DFT results

When a (110)-oriented Ba₂ZnGe₂OS₆ surface (P4̄2₁m) (top layer half a plane of Zn, then 2 S, from the bulk band edges) is calculated with HSE06, the IP is 6.43 eV.

When N_O in Sc(TeO₃)F (Pnna) (atomic position 8e: 0.05, 0.16, 0.35) is calculated with DD-RSH-CAM, the charge-state transition level (+1/0) referenced to the VBM is 1.99 eV, the charge-state transition level (+1/0) under the CBM is 3.95 eV, the charge-state transition level (0/-1) referenced to the VBM is 2.41 eV and the charge-state transition level (0/-1) under the CBM is 3.53 eV.

We ran HSE06 on Ga hopping between interstitial positions in bulk 2H-tungsten(IV) selenide (1+ charge state) (remark: r2SCAN's barrier changed by -0.13 eV from the smaller supercell to the larger, so it may not be converged in the cell's size) and found that its barrier to migration along the (0 0 1) plane is 1.36 eV.

When a (010)-oriented strontium dioxide surface (Pnma) (top layer SrO₂, then SrO₂, from the bulk band edges) is calculated with r2SCAN, the electron affinity χ is 1.21 eV.

When C_Sb in Sr₂MgBiSb (Cmc2₁) (growth conditions giving the lowest defect formation energy) is calculated with r2SCAN+rVV10 with HSE06 band edges, the defect formation energy ΔHD,q (q = 0, EF = EV) is 3.20 eV and the defect formation energy ΔHD,q (q = -1, EF = EV) is 3.69 eV.

When the (210) surface of ZrPtSi (Pnma) (ending in Si over Zr) is calculated with r2SCAN, the specific surface energy is 1.86 J/m^2.

When the random-alloy phase of Ca₀.₁₂₅Sr₀.₈₇₅SiO₃ (P1̄) is calculated with HSE06, the bandgap calculated with spin–orbit coupling (SOC) is 6.21 eV and the theoretical Eg bowing factor is 0.26 eV.

When a (110)-oriented ordered Mg₀.₇₅Cd₀.₂₅Se surface (P4̄3m) (top layer Mg₂Se₂, then MgCdSe₂, from the bulk band edges) is calculated with HSE06, the IP is 6.70 eV.

We ran HSE06 on a (100)-oriented Ag(NH₃)Br surface (P2₁/m) (top layer Br, then 2 H, from the bulk band edges) and found that its electron affinity χ is 4.01 eV.

When S on P's site next to Si on In's site in zinc-blende InP (F-43m) is calculated with HSE06, the binding energy of the complex for p-type limit, EF = Ev (> 0 is attractive) is -0.62 eV, the binding energy of the complex for EF = Ev + Eg/2 (> 0 is attractive) is -0.62 eV, the binding energy of the complex for n-type limit, EF = Ec (> 0 is attractive) is -0.60 eV and the binding energy of the complex for neutral defects (> 0 is attractive) is -0.60 eV.

When the (110) surface of Sr2CaSbN (P4/mmm) (ending in half a plane of Sr over CaSbN, from the bulk band edges) is calculated with HSE06 (remark: The ionisation energy lies outside the usual range, so it may be wrong), the IP is 1.62 eV.

We ran r2SCAN on the random-alloy phase of (Lu₀.₆₅In₀.₃₅)₂Si₂O₇ (C2/m) and found that its mean Lu–O NN distance is 2.22 Å and its mean In–O NN distance is 2.18 Å.

We ran r2SCAN with HSE06 band edges on Cr_Zn in orthorhombic zinc germanium dinitride and found that its charge-state transition level (+2/+1) referenced to the VBM is 1.27 eV, its charge-state transition level (+2/+1) under the CBM is 1.98 eV, its charge-state transition level (+1/0) referenced to the VBM is 2.40 eV and its charge-state transition level (+1/0) under the CBM is 0.85 eV.

We ran HSE06 on N on O's site in LiZn(CO3)(OH) (Pmn21) (site 2a at 0 0.15 0.2) (remark: further charges may be stable) and found that its charge-state transition level (0/-1) referenced to the VBM is 2.82 eV and its charge-state transition level (0/-1) under the CBM is 3.11 eV.

When a (101̄)-oriented BaMn₃(P₂O₇)₂ surface (P2₁/c) (top layer half a plane of O, then Mn, half a plane of O, half a plane of O, P, half a plane of O and O) is calculated with r2SCAN+U, the specific surface energy is 0.80 J/m^2.

We ran r2SCAN with HSE06 band edges on Li on Mg's site in Ag2MgGeO4 (I-4) (remark: further charges may be stable) and found that its zero-phonon line for electron capture in charge state 0 is 0.97 eV, its Franck-Condon shift dFC for capture of an electron by a center of charge 0 is 0.66 eV, its mean phonon energy of the q → q − 1 electron-capture transition with q = 0 is 57 meV and its classical electron capture barrier ΔEb (initial charge 0) is 0.03 eV.

We ran r2SCAN+rVV10 with HSE06 band edges on Ni_In in BiInTeS₂ (P2₁/m) (growth conditions giving the lowest defect formation energy) (remark: further charges may be stable) and found that its defect formation energy ΔHD,q (q = -3, EF = EV) is 4.86 eV.

When KSnP (P63mc) is calculated with r2SCAN+rVV10, the V/N is 29.1 Å³/atom.

When a (110)-oriented filled skutterudite ThRu₄P₁₂ surface (top layer half a plane of P, then Ru₂P₂, from the bulk band edges) is calculated with HSE06, the IP is 4.56 eV.

We ran r2SCAN on a (103)-oriented YMn₂Ge₂ surface (I4/mmm) (top layer Mn, then Ge) and found that its scalar surface stress ½ Tr f (positive if tensile) is 1.2 N/m.

We ran HSE06 on the random-alloy phase of Si(S₀.₈₈₉Se₀.₁₁₁)₂ (Ibam) and found that its theoretical energy band gap is 3.61 eV.

We ran HSE06 on the Fe_Ga-As_N complex in hexagonal gallium mononitride (remark: shallow levels aren't counted) and found that its max. stable charge state is 2 e and its minimum stable charge is -1 e.

We ran HSE06 on Gaᵢ in α-silver gallate (remark: further charges may be stable) and found that its photoluminescence linewidth at 300 K for recombination of a conduction-band electron with the defect in charge state +2 is 0.42 eV.

When a (010)-oriented CaMgB₁₄ surface (Imma) (top layer CaMg, then B, from the bulk band edges) is calculated with r2SCAN, the IP is 3.73 eV.

When the Mg_Ga-C_O complex in monoclinic gallium sesquioxide is calculated with HSE06 (remark: C_O–Mg_Ga(+5) has rearranged away from the named sites; C_O–Mg_Ga(+5) may not be converged; the host may rearrange around C_O–Mg_Ga(+5)), the total magnetization for charge state q = +5 is 0 Bohr magnetons.

We ran HSE06 on interstitial Mg in corundum-type Mg4Ta2O9 (P-3c1) (remark: further charges may be stable) and found that its full width at half maximum of the emission band at 300 K for hole capture at charge +1 is 0.76 eV.

When GdCuAs₂ (P4/nmm) is calculated with r2SCAN, the V/N is 19.0 Å³/atom.

When a (100)-oriented Ba₂YInS₅ surface (Cmc2₁) (top layer Ba₂YInS₅, then Ba₂YInS₅) is calculated with r2SCAN+rVV10, the filled surface-state position with respect to the VB maximum is 0.29 eV and the scalar surface stress ½ Tr f (positive if tensile) is 0.0 N/m.

When interstitial O in Hf3TiO8 (P-1) is calculated with r2SCAN with HSE06 band edges, the number of unpaired electrons (q = +2) is 0.00, the number of unpaired electrons (q = +1) is 1, the number of unpaired electrons (q = 0) is 0.00 and the number of unpaired electrons (q = -2) is 0.00.

When Caᵢ in CaCuSb (P6₃/mmc) (growth conditions giving the lowest defect formation energy) is calculated with r2SCAN with HSE06 band edges, the defect formation energy ΔHD,q (q = +2, EF = EV) is 4.22 eV, the defect formation energy ΔHD,q (q = +1, EF = EV) is 4.25 eV, the defect formation energy ΔHD,q (q = 0, EF = EV) is 4.43 eV and the defect formation energy ΔHD,q (q = -2, EF = EV) is 5.39 eV.

When a (103)-oriented Sr₃V₂H₂O₅ surface (Immm) (top layer H, then O, Sr and VO, from the bulk band edges) is calculated with r2SCAN, the electron affinity χ is 2.46 eV.

When a (101̄)-oriented high-pressure monoclinic niobium trisulphide surface (top layer S, then 2 S) is calculated with r2SCAN+rVV10, the cleavage energy is 24.1 meV/Å^2 and the scalar surface stress ½ Tr f (positive if tensile) is 0.1 N/m.